DFT results

## W₃Mo₆MnCr₂ (Imm2)
MACE-MPA-0 (machine-learned potential) results
volume per atom: 14.8 Å³/atom

## ordered Al₀.₅In₀.₂₅Ga₀.₂₅ (P4/mmm)
SG4 results
volume per atom: 18.8 Å³/atom

## Ba₂ScVO₆ (Fm-3m)
PET-OMAD-S (machine-learned potential) results
remark: without LO-TO splitting
highest optical phonon frequency at Γ: 743 cm^-1

## ordered Cs₀.₅Rb₀.₅Br (R-3m)
r2SCAN results
ΔHf: -2.10 eV/atom